Calculations on an O atom (bonded to 2 In and 2 Ga; 2.97 Å from the defect) at an O vacancy holding one H (charge +1; as H on metal; the missing O was bonded to 2 Ga and 1 Zn; nearest metals Ga at 1.9 Å, Zn at 2.7 Å, Ga at 3.1 Å, Zn at 3.2 Å and Ga at 3.3 Å) in a-InGaZnO4 at a low density of 5.24 g/cm³ with r²SCAN (remark: not checked against measurements; a learned potential made the glass; without the cell's charged background, about 0.2 eV higher per unit of positive charge; with the core hole its sign may differ) yield an initial-state O 1s binding-energy shift (relative to its element's mean in the defect-free film) of 0.38 eV and an initial-state O 1s binding-energy shift (relative to the same atom without the defect) of 0.07 eV.